Calculated properties

Formula & Symmetry & System & Functional & Remark & Result \\
\hline
anatase TiO2 & I41/amd & Al on Ti's site, charge +1, spin 1, about Cs symmetry, nucleus: Ti with 6 O at 1.85 to 2.28 Å, 2.06 Å from the atom with the most spin & r2SCAN on HSE06 geometries & a lower, rearranged state exists & nuclear quadrupole coupling constant C$_Q$ of ⁴⁷Ti 36.0 MHz; net spin within the atom's Voronoi cell -0.041 electrons \\
4H-carborundum & P6$_3$mc & interstitial Ti atom, 4H polytype, charge +3, spin 1/2, about Cs symmetry, nucleus: Ti with 6 C at 1.96 to 2.42 Å and 6 Si at 2.23 to 2.54 Å, part of the defect and with the most spin & DD-PBE0 on HSE06 geometries & not checked against measurements & nuclear quadrupole coupling constant C$_Q$ of ⁴⁷Ti 37.1 MHz \\
beta-trisilicon tetranitride & - & interstitial Ti atom, charge 0, spin 1, about Ci symmetry, nucleus: Ti with 6 N at 2.44 to 2.46 Å and 6 Si at 2.71 to 2.81 Å, part of the defect and with the most spin & HSE06 & not checked against measurements; this charge is never the stable one & nuclear quadrupole coupling constant C$_Q$ of ⁴⁷Ti 24.8 MHz; η 0.48 \\